Within r²SCAN+rVV10, a surface Pt atom (bonded to 9 Pt, and to Ti of the adsorbate; level with the adsorbate-free surface's top heavy atom; one of 2 alike) beside the adsorbed product of the step TiCl3* → TiCl2* + Cl* (earlier: TiCl4 dissociates at its bond to Cl) on adsorbate-free Pt(111) (adsorbed at an areal density of 0.94/nm²) (remark: the program warned about the relaxation's electronic state; the product may have lower forms) is found to have a min. Pt-Pt bond distance of 2.74 Å, a length of the longest platinum–platinum bond of 2.85 Å and a Pt–Ti bond length to the adsorbate of 3.08 Å.